We ran rev-vdW-DF2 on a bilayer of MoSSe (S-Mo-Se from the bottom) on MoSSe (Se-Mo-S from the bottom) midway between AbA BcB and AbA CaC stacking (sites lettered from the bottom, anions in capitals, doped by two symmetric gates, carriers at 300 K, atoms held fixed) (remark: not checked against measurements) and found that its electronic free energy relative to AbA BcB stacking with 3×10¹³ electrons per cm² is 17.71 meV per unit cell.
We ran rev-vdW-DF2 on the reaction Ru(EtCp)(dmpd)* + O* → Ru(CH3C(CH2)CHC(CH2)CH2)(EtCp)* + OH* on Ru(10-15) (dmpd: 2,4-dimethylpentadienyl) (remark: this method puts whole depositions too far uphill) and found that its reaction energy (each species adsorbed separately) is -0.97 eV.
When the aqueous [Sn(NH2OH)(OH)4(H2O)] complex (distorted octahedral, singlet, ligand bound by 1 amine N, protonated at O on N; ligand, in any protonation state: hydroxylamine) is calculated with ωB97M-V/SMD//B3LYP-D4 with no outer waters, the HOMO energy is -10.622 eV, the LUMO energy (may be a diffuse state) is 0.289 eV, the continuum solvation energy is -159.0 kJ/mol and the dipole moment is 9.50 D.
We ran binary-encounter-Bethe (BEB) theory on Hartree-Fock orbitals with an ωB97M-V threshold on gaseous ZrClBr (name: bromochlorozirconium) (remark: not checked against measurements; its ionization threshold is unsure; Hartree-Fock's electronic state may differ from DFT's) and found that its total electron-impact ionization cross section at 8 eV is 0.103 Å², its total electron-impact ionization cross section at 10 eV is 0.476 Å², its total electron-impact ionization cross section at 12 eV is 1.03 Å², its total electron-impact ionization cross section at 15 eV is 3.09 Å², its total electron-impact ionization cross section at 20 eV is 6.20 Å² and its total electron-impact ionization cross section at 30 eV is 9.59 Å².
We ran PBEsol + Landauer transport on S substituted for Si at the (113) twin boundary in TiSi2 (C54 structure) (2.79 solute atoms per nm², with a the shortest axis and c the longest) (remark: the same calculation in r2SCAN missed its lab check on pure metals' clean boundaries; the solute changed the boundary's structure; may not be converged) and found that its specific resistance added to the clean boundary's is 0.5 fΩ m², its specific resistance is 2.15 fΩ m², its mean electron reflection probability is 56.4 % and its Landauer conductance per area is 0.2616 ×10¹⁵ S/m².
We ran ωB97M-V/C-PCM//B3LYP-D4 on the aqueous cleavage of the Ge-N bond of Ge(OH)3-NH2 (a cluster model of the oxidised surface of a nitride of Ge) by H3PO4 (3 further explicit waters, etchant at 1 mol/L, associative path) (remark: this method missed its lab check) and found that its Gibbs energy of the reactant complex relative to the separated reactants (25 °C) is 1.5 kJ/mol, its Gibbs energy of the first transition state relative to the separated reactants (Ge-O forms, 25 °C) is 6.2 kJ/mol, its Gibbs energy of the intermediate relative to the separated reactants (adduct, 25 °C) is -43.8 kJ/mol, its Gibbs energy of the second transition state relative to the separated reactants (Ge-N breaks, 25 °C) is -6.5 kJ/mol and its Gibbs energy of the product complex relative to the separated reactants (25 °C) is -46.2 kJ/mol.
We ran ωB97M-V//ωB97X-D3(BJ) on WO2S⁻(g) → WO2(g) + S⁻(g) (remark: not checked against measurements; spin-contaminated) and found that its dissociation energy at 0 K is 5.93 eV.
When tetragonal (P42/nmc) HfO2 with Sb on 18.8% of the cation sites and compensating vacancies on 4.69% of the O sites (stress-free, one quasi-random Hf26Sb6O61 cell) is calculated with PBEsol (remark: not checked against measurements; the tetragonal cell is distorted, and is tetragonal only on average), the mean optical permittivity is 5.47.